First-principles data

| crystal | space group | system | functional | remark | result |
|---|---|---|---|---|---|
| HiPr-amd adsorbed on Al-terminated θ-CuAl2(001) | - | HiPr-amd: N,N'-diisopropylacetamidine | detailed balance with unit sticking on r²SCAN+rVV10//rev-vdW-DF2 | the same calculation in rev-vdW-DF2 missed its lab check on binding energies | log10 of the desorption rate constant in s⁻¹ (200 °C) 0.0; log10 of the desorption rate constant in s⁻¹ (300 °C) 3.7; log10 of the desorption rate constant in s⁻¹ (400 °C) 6.2 |
| NbI(ads) + H(ads) → Nb(ads) + HI(ads) on Si-terminated NbSi2(10-12) | - | - | rev-vdW-DF2 | this method puts whole depositions too far uphill; the surface itself rearranges | reaction energy (each species adsorbed separately) 2.39 eV |
| SiO2 on the polar faces of 4H-SiC | - | Si atom (bonded to 2 O at 1.63 to 1.64 Å and 1 C at 1.91 Å; 1.8 Å from the defect's centre; 1.2 Å into the amorphous SiO2 from the interface at the C face (000-1) of 4H-SiC) at an O vacancy (charge -1; spin moment 1 μB; 1.7 Å into the amorphous SiO2 from the interface at the C face (000-1) of 4H-SiC) in a stack | r²SCAN ΔSCF on HSE06 geometries | atoms' shifts narrowly missed their lab check; one small model of the interface; the mean of any spin-split line; includes a move of the unpaired electrons, which photoemission may not show; the frozen core made Si's shifts 12% too large in test molecules | core-level Si 2p binding-energy shift (relative to the same atom without the defect) -2.34 eV |
| the gas-phase ion-pair formation e⁻ + ReH4 → ReH3⁺ + H⁻ + e⁻ | - | - | r²SCAN-D4//ωB97X-D3(BJ) | not checked against measurements | thermochemical threshold energy at 0 K 9.85 eV |
| bare α-Al2O3(0001) | - | C atom (bonded to H and 3 F) of intact adsorbed CHF3, coverage 0.73 per nm² | r²SCAN on r²SCAN+rVV10 geometries | - | Bader charge of C (ground state) 1.71 e |
| a-SiO2 (4.1 OH/nm²) | - | reaction O-[C8H11O2Si]* + MoCl5 → O-MoCl4* + [C8H11O2Si]Cl at a full inhibitor layer of trimethoxy(phenyl)silane (bound by SiPh(OMe)3 + H* → SiC8H11O2* + CH4O; 2.1 per nm²), less one molecule per cell,, 1.45 nm² cell, gas at 10 Pa | transition-state theory on HSE06-D3(BJ)//r²SCAN+rVV10 | not checked against measurements; one patch of a glass that a learned potential made; the reference layer relaxed to a lower form; the slab has a lower form; with estimated vibrations | log10 of the net rate per site in s⁻¹, ignoring competing reactions (250 °C) -13.7; log10 of the net rate per site in s⁻¹, ignoring competing reactions (400 °C) -10.8; log10 of the net rate per site in s⁻¹, ignoring competing reactions (550 °C) -8.9 |
| Na substituting for W in amorphous W2C | - | mean over sites | PBEsol on r²SCAN geometries | not checked against measurements; a learned potential made the glass | substitution energy (against bulk Na and bulk W) 1.92 eV |
| Ga-Zn-O in the amorphous phase (Ga:Zn at. ratio 1:5) | - | H atom (neighbours Zn at 1.68 Å (which has 3 O), Zn at 1.77 Å (3 O); nearest O at 2.67 and 2.90 Å) at an O vacancy holding two H (charge +2; as one H on metal and a hydroxyl; the missing O was bonded to 4 Zn; nearest metals Zn at 2.1 Å, Zn at 2.2 Å, Zn at 2.3 Å, Zn at 2.8 Å and Zn at 3.7 Å) | HSE06 on r²SCAN geometries | such values missed their lab check, which had only other elements; a learned potential made the glass | quadrupole coupling C_Q of ²H 0.046 MHz; field-gradient asymmetry η 0.67 |
| breakdown of CNH2 already adsorbed on molybdenum (111) into NH2* and adsorbed C | - | - | harmonic transition-state theory on optB88-vdW//rev-vdW-DF2 | the same calculation in rev-vdW-DF2 missed its lab check on barriers; a lower minimum than the products' lies just after the saddle | log10 of the backward rate constant in s⁻¹ (300 °C, per site at unit coverages) -0.1 |
| polar orthorhombic (Pca21) Hf0.5Zr0.5O2 with Zn on 3.12% of the cation sites and compensating vacancies on 1.56% of the O sites | - | stress-free, one quasi-random Zr16Hf15ZnO63 cell, single domain, axis 1 the long one and 3 along the polarization as counted from fluorite | HSE | not checked against measurements | elastic constant C11 343 GPa; elastic constant C22 395 GPa; elastic constant C33 397 GPa; elastic constant C23 129 GPa; elastic constant C13 100 GPa; elastic constant C12 130 GPa |
| the gas-phase dissociative ionization e⁻ + Zr(allyl)Cl3 → ZrCl3 + allyl⁺ + 2 e⁻ | - | - | B2GP-PLYP-D3(BJ)//ωB97X-D3(BJ) | not checked against measurements | thermochemical threshold energy at 0 K 10.82 eV |
| orthorhombic CuZr2Si4 | Cmcm, #63 | r2SCAN structure, axes c < a < b | HSE06 + Boltzmann transport with a constant mean free path | the same calculation in r2SCAN missed its lab check; so anisotropic that a polycrystal's value can lie far from the mean | apparent carrier density from the size of the mean Hall coefficient at 295 K 0.916 ×10²² cm⁻³; Hall mobility at 295 K per nm of mean free path 2.88 cm²/(V s) |
| tetragonal (P42/nmc) Hf0.5Zr0.5O2 with Ce on 12.5% of the cation sites | - | clamped to the polar phase's (111) plane at -2% biaxial strain, in its own lowest orientation, one quasi-random Hf14Zr14Ce4O64 cell | HSE06 on r²SCAN+rVV10 geometries | not checked against measurements; the tetragonal cell is distorted, and is tetragonal only on average | calculated band gap (counting any defect levels) 4.04 eV |
| the gas-phase dissociation Sb(iPr)Cl2⁺ → SbCl2⁺ + iPr | - | - | ωB97M-V//ωB97X-D3(BJ) | not checked against measurements | dissociation energy at 0 K 1.88 eV |
| transition state of the gas-phase reaction Ru(chd)(CO)2 + Si(OH)(NH2)3 → RuH(OSi(NH2)3)(chd)(CO)2 | - | singlet path; second reactant: a molecular model of a silanol on nitride; surface modeled: silicon nitride; chd: 1,3-cyclohexadiene | ωB97X-D3(BJ) | - | H-O distance (breaking bond) 1.51 Å; H-O Mayer bond order (breaking bond) 0.20; Ru-H distance (forming bond) 1.60 Å; Ru-H Mayer bond order (forming bond) 0.62; Ru-O distance (forming bond) 2.14 Å; Ru-O Mayer bond order (forming bond) 0.46 |
| amorphous InGaZnO4 quenched at 270 K/ps | - | O atom (bonded to 2 Ga and 1 Zn; 2.84 Å from the defect) at an O vacancy (charge 0; the missing O was bonded to 1 Ga and 2 Zn; nearest metals Ga at 1.5 Å, Zn at 1.7 Å, Zn at 1.9 Å, Ga at 2.7 Å and Ga at 2.7 Å) | r²SCAN | such values missed their lab check; a learned potential made the glass; includes a lasting rearrangement of the glass | quadrupole coupling C_Q of ¹⁷O 5.39 MHz; field-gradient asymmetry η 0.56 |
| zinc-blende GeSi | F-43m | interstitial Cu | DD-RSH-CAM | - | distance from the Cu atom to its nearest neighbour, Si (charge +1) 2.42 Å; distance from the Cu atom to its nearest neighbour, Si (charge 0) 2.42 Å |
| Si (silicon) | - | C in an interstitial position complexed with substitutional C (C_i–C_Si), charge -1, spin 1/2, about C2v symmetry, nucleus: Si with 1 C at 1.85 Å and 3 Si at 2.34 to 2.43 Å, 2.77 Å from the atom with the most spin, mean of 2 alike | HSE | the isotropic part lacks core polarization | principal ²⁹Si hyperfine value (smallest in size) -118 MHz; principal ²⁹Si hyperfine value (middle in size) -118 MHz; principal ²⁹Si hyperfine value (largest in size) -135 MHz |
| pair of neutral Na and Ni atoms in vacuum | - | lowest electronic state found, spin-unrestricted | scalar-relativistic r²SCAN | - | expectation value of S² (0.15 Å apart) 0.76; expectation value of S² (0.2 Å apart) 0.76; expectation value of S² (0.25 Å apart) 0.76; expectation value of S² (0.3 Å apart) 0.75; expectation value of S² (0.35 Å apart) 0.76; expectation value of S² (0.4 Å apart) 0.76 |
| the reaction CH3NH2* → CH3* + NH2* on Si-terminated C49-TiSi2(021) (axes a < c < b) | - | - | harmonic transition-state theory on RPBE//rev-vdW-DF2 | - | log10 of the forward rate constant in s⁻¹ (200 °C) -1.1; log10 of the forward rate constant in s⁻¹ (300 °C) 1.5; log10 of the forward rate constant in s⁻¹ (400 °C) 3.4; log10 of the backward rate constant in s⁻¹ (300 °C, per site at unit coverages) -10.1; log10 of the reaction probability per collision from the gas (300 °C) -11.0 |
| a free-standing (-101) film of 8 cation layers cut from monoclinic (P21/c) ZrO2 | - | with 1 × (3 O replaced by 2 N) on each face per 35 Å² cell | HSE06 on r²SCAN+rVV10 geometries | not checked against measurements; the k-mesh can miss a band edge | electron affinity (from the bulk band edge, mean of both faces) 2.38 eV |
| vitreous HfO2 | - | reaction Hf-O + H2O → Hf-OH + H-O of one molecule with one Hf-O bond, lowest found in a search over such bonds | rev-vdW-DF2 on r²SCAN+rVV10 geometries | barely checked against measurements; a learned potential made the glass; probably about 0.2 eV too low, to judge by coupled cluster on molecules; the search is unsure in glasses with a metal; the molecule may have easier ways to react; the attacked bond doesn't fully break | transition-state energy (relative to the free gas and the empty glass) -0.88 eV |
| near-interface Si dangling bond with three Si back-bonds at Al2O3/Si(001) | - | 0.9 Å into the Si from interface 1, the upper (001) face of Si against Al2O3, total charge 0, reaction: Si-H + H2O → Si-OH + H2 | r²SCAN | one path at one site in one model; not checked against measurements | energy of the initial state relative to the neutral passivated site alone and H2O in the gas 0.09 eV; energy of the final state relative to the neutral passivated site alone and H2O in the gas -0.22 eV |
| polar o-ZrO2 co-doped with cation-site La (6.25%) and anion-site F (3.12%) | - | stress-free, one quasi-random Zr30La2O62F2 cell, single domain, axis 1 the long one and 3 along the polarization as counted from fluorite | HSE | not checked against measurements | elastic constant C11 301 GPa; elastic constant C22 379 GPa; elastic constant C33 378 GPa; elastic constant C23 131 GPa; elastic constant C13 92 GPa; elastic constant C12 121 GPa |
| the gas-phase reaction SiMe(OMe)3 + NH3 → Si(NH2)(OMe)3 + CH4 | - | - | transition-state theory on ωB97M-V//PBE0-D3(BJ) | not checked against measurements; the barrier from the reactants' complex may be much higher | log10 of the rate per molecule in s⁻¹ under 100 Pa of the co-reactant (200 °C) -21.6; log10 of the rate per molecule in s⁻¹ under 100 Pa of the co-reactant (300 °C) -17.5; log10 of the rate per molecule in s⁻¹ under 100 Pa of the co-reactant (400 °C) -14.6 |
| cubic GaAs (gallium arsenide) | F-43m, #216 | antiphase domain boundary on (110), after sliding sideways from the ideal structure, under 3% tensile strain along the plane's normal, counting the work against that constant stress, repeated every 31 Å | HSE06 on r²SCAN geometries | not checked against measurements | calculated band gap narrowing 0.242 eV; valence band edge relative to the perfect crystal's 0.184 eV; conduction band edge relative to the perfect crystal's -0.058 eV; calculated band gap without the fault 1.016 eV |
| step RhCl(CO)2* + H* → Rh(CO)2* + HCl* on Rh(111) with a preadsorbed H coverage of 6.0 nm⁻² | - | 1.01 nm² cell | rev-vdW-DF2 | this method missed its lab check on clean surfaces' barriers; only an estimate, as no saddle converged | activation barrier from the separately adsorbed reactants 1.65 eV |
| (Ca, Si)-codoped w-AlN with Ca on 12.5% and Si on 12.5% of cation sites | - | stress-free, one quasi-random Al36Ca6Si6N48 cell | r²SCAN+rVV10 | not checked against measurements | lattice constant a 3.165 Å; lattice constant c 5.048 Å |
| O_i in an m-ZrO2(010) stack between TiN(001) electrodes with 5.5 O/nm² in excess | - | 8.1 Å from the electrode's outer plane at interface 1, in the monoclinic ZrO2, 9.2×10¹³ per cm² | LAK | one site in one model | charge state at the electrode's Fermi level -2 e; number of Bader electrons that the electrode gains from the defect -0.71; Bader charge of the O atom -1.30 e |
| orthorhombic GaHf | Pbcm, #57 | r2SCAN structure, axes c < b < a | HSE06 + Boltzmann transport with a constant mean free path | the same calculation in r2SCAN missed its lab check; so anisotropic that a polycrystal's value can lie far from the mean | ordinary weak-field Hall coefficient at 295 K (negative if electron-like) (field along a) -4.62 ×10⁻¹⁰ m³/C; ordinary weak-field Hall coefficient at 295 K (negative if electron-like) (field along b) 4.73 ×10⁻¹⁰ m³/C; ordinary weak-field Hall coefficient at 295 K (negative if electron-like) (field along c) -11.0 ×10⁻¹⁰ m³/C; ordinary weak-field Hall coefficient at 295 K (negative if electron-like) (averaged over directions) -3.62 ×10⁻¹⁰ m³/C |
| a-InGaZnO (In:Ga:Zn = 1:4:1) | - | In atom (bonded to 5 O; 2.70 Å from the defect) at interstitial H (charge -1; as H on metal; nearest metals Ga at 1.6 Å, Ga at 2.5 Å, In at 2.7 Å, Ga at 2.9 Å and Ga at 3.4 Å) | r²SCAN | such values missed their lab check, which had only other elements; a learned potential made the glass; usually not the lowest form at this charge; the sign means little, as η is near 1 | quadrupole coupling C_Q of ¹¹⁵In -277 MHz; field-gradient asymmetry η 0.91 |
| bare Cu(111) | - | intact adsorbed HNMe2, coverage 1.14 per nm² | r²SCAN on r²SCAN+rVV10 geometries | - | work function with the adsorbate 3.72 eV |